Crystal, System, Method, Remark, Transition level above valence band of amorphous HfO2 (+1/0) [eV], Transition level below conduction band of amorphous HfO2 (+1/0) [eV], Transition level above valence band of amorphous SiO2 (+1/0) [eV], Transition level below conduction band of amorphous SiO2 (+1/0) [eV]
interstitial H near the interface of amorphous HfO2 on amorphous SiO2, "0.1 Å into the amorphous HfO2 from interface 1, bonded to 1 O at charge +1, bonded to 1 Si at charge -1", DFT-HSE06, "one site in one model; a metastable level; the H stays a proton, with its electrons on the stack's own atoms; this method missed its lab check", 4.93, 0.62, 5.77, 1.70